Simulation summary

r²SCAN+rVV10 with HSE06 band edges predicts that monolayer TiS3 on Sb(01-12) (remark: this method failed a lab check: a barrier's change between two contacts, against spectra) has a Schottky barrier height for electrons of 0.288 eV and a Schottky barrier height for holes of 0.827 eV.
r²SCAN+rVV10 with HSE06 band edges predicts that P-3m1 PtSe2(0001) on Fm-3m Rb2Se(111) (remark: this method failed a lab check: a barrier's change between two metals on one substrate) has a Schottky barrier height for electrons of 2.29 eV and a Schottky barrier height for holes of 0.344 eV.
r²SCAN+rVV10 with HSE06 band edges predicts that a film of cubic HfW2(100) on orthorhombic AlInN2(010) [wurtzite (10-10)] (remark: this method failed a lab check: a barrier's change between two metals on one substrate) has a Schottky barrier height for electrons of 0.411 eV and a Schottky barrier height for holes of 2.10 eV.
r²SCAN+rVV10 with HSE06 band edges predicts that a film of CsCl-type PrMg(110) on rhombohedral MgAl2Se4(0001) (remark: this method failed a lab check: a barrier's change between two metals on one substrate; 4f levels left out) has a Schottky barrier height for electrons of -0.106 eV and a Schottky barrier height for holes of 2.06 eV.
r²SCAN+rVV10 with HSE06 band edges predicts that Zn(0001) bonded to MgO(110) has a Schottky barrier height for electrons of 2.84 eV.
r²SCAN+rVV10 with HSE06 band edges predicts that a film of 3C-Ag(111) on trigonal BaMg2As2(0001), lattice match 2 (remark: this method failed a lab check: a barrier's change between two metals on one substrate) has a Schottky barrier height for electrons of 0.583 eV and a Schottky barrier height for holes of 0.990 eV.
r²SCAN+rVV10 with HSE06 band edges predicts that a film of MgCu2-type YNi2(110) on cubic CdS(110) (remark: this method failed a lab check: a barrier's change between two metals on one substrate) has a Schottky barrier height for electrons of -0.0558 eV and a Schottky barrier height for holes of 2.17 eV.
r²SCAN+rVV10 with HSE06 band edges gives a film of fcc Cu(111) on hexagonal Li3As(10-10), lattice match 2 (remark: this method failed a lab check: a barrier's change between two metals on one substrate) a Schottky barrier height for electrons of 0.301 eV and a Schottky barrier height for holes of 0.781 eV.
r²SCAN+rVV10 with HSE06 band edges predicts that a film of trigonal Sb2Te(0001) on hexagonal WSe2(0001) (remark: this method failed a lab check: a barrier's change between two metals on one substrate) has a Schottky barrier height for electrons of 0.578 eV and a Schottky barrier height for holes of 0.838 eV.
r²SCAN+rVV10 with HSE06 band edges gives a film of hexagonal C(0001) on tetragonal Sr4P2O(101) (remark: this method failed a lab check: a barrier's change between two metals on one substrate) a Schottky barrier height for electrons of 1.60 eV and a Schottky barrier height for holes of 0.310 eV.
r²SCAN+rVV10 with HSE06 band edges gives a film of tetragonal TiAl3(001) on tetragonal MgSiAs2(101) (remark: this method failed a lab check: a barrier's change between two metals on one substrate) a Schottky barrier height for electrons of 0.792 eV and a Schottky barrier height for holes of 0.965 eV.
r²SCAN+rVV10 with HSE06 band edges gives P4/nmm ZrSiS(001) on Fd-3m Lu2Ti2O7(100) (remark: this method failed a lab check: a barrier's change between two metals on one substrate) a Schottky barrier height for electrons of 0.452 eV and a Schottky barrier height for holes of 3.82 eV.
r²SCAN+rVV10 with HSE06 band edges gives monolayer PtTe2 on W(110) (remark: the sheet didn't stay whole; this method failed a lab check: a barrier's change between two contacts, against spectra) a Schottky barrier height for electrons of 1.05 eV and a Schottky barrier height for holes of -0.395 eV.
r²SCAN+rVV10 with HSE06 band edges predicts that P63/mmc Mg(0001) on P-3m1 SrZn2As2(0001) (remark: this method failed a lab check: a barrier's change between two metals on one substrate) has a Schottky barrier height for electrons of 0.748 eV and a Schottky barrier height for holes of 0.340 eV.
r²SCAN+rVV10 with HSE06 band edges predicts that Pm-3m ErMg(100) on Pm-3m SrZrO3(100) (remark: this method failed a lab check: a barrier's change between two metals on one substrate; 4f levels left out) has a Schottky barrier height for electrons of 0.502 eV and a Schottky barrier height for holes of 4.35 eV.
r²SCAN+rVV10 with HSE06 band edges predicts that a film of body-centered cubic Na(110) on rhombohedral RbDyO2(0001) (remark: this method failed a lab check: a barrier's change between two metals on one substrate; 4f levels left out) has a Schottky barrier height for electrons of 4.29 eV and a Schottky barrier height for holes of 0.742 eV.
r²SCAN+rVV10 with HSE06 band edges predicts that Pm-3m Fe4N(100) on Pnma Ba3GeO(010) (remark: this method failed a lab check: a barrier's change between two metals on one substrate) has a Schottky barrier height for electrons of 0.918 eV and a Schottky barrier height for holes of -0.338 eV.
r²SCAN+rVV10 with HSE06 band edges predicts that a film of cubic Mo3Ga(110) on sillenite-type Bi12GeO20(110) (remark: this method failed a lab check: a barrier's change between two metals on one substrate) has a Schottky barrier height for electrons of 1.17 eV and a Schottky barrier height for holes of 2.20 eV.
r²SCAN+rVV10 with HSE06 band edges predicts that a film of D03-ordered Fe3Al(111) on trigonal Ge2As2Te5(0001) (remark: this method failed a lab check: a barrier's change between two metals on one substrate) has a Schottky barrier height for electrons of 0.0321 eV and a Schottky barrier height for holes of 0.420 eV.
r²SCAN+rVV10 with HSE06 band edges gives a film of face-centered cubic Au(111) on trigonal SrSb2O6(10-11), lattice match 4 (remark: this method failed a lab check: a barrier's change between two metals on one substrate) a Schottky barrier height for electrons of 1.65 eV and a Schottky barrier height for holes of 3.21 eV.
r²SCAN+rVV10 with HSE06 band edges gives a film of tetragonal SrGa4(112) on tetragonal BaTiO3(100) (remark: this method failed a lab check: a barrier's change between two metals on one substrate) a Schottky barrier height for electrons of 0.106 eV and a Schottky barrier height for holes of 3.18 eV.
r²SCAN+rVV10 with HSE06 band edges predicts that a film of orthorhombic TiGe2(010) on monoclinic Ga4GeO8(20-1) (remark: this method failed a lab check: a barrier's change between two metals on one substrate) has a Schottky barrier height for electrons of 0.00898 eV and a Schottky barrier height for holes of 4.24 eV.
r²SCAN+rVV10 with HSE06 band edges predicts that a film of CuAu-type NbIr(100) on trigonal La2O3(0001), lattice match 3 (remark: this method failed a lab check: a barrier's change between two metals on one substrate) has a Schottky barrier height for electrons of 0.788 eV and a Schottky barrier height for holes of 4.49 eV.
r²SCAN+rVV10 with HSE06 band edges predicts that a film of CsCl-type HoMg(110) on orthorhombic RuAs2(010) (remark: this method failed a lab check: a barrier's change between two metals on one substrate; 4f levels left out) has a Schottky barrier height for electrons of 0.0682 eV and a Schottky barrier height for holes of 0.930 eV.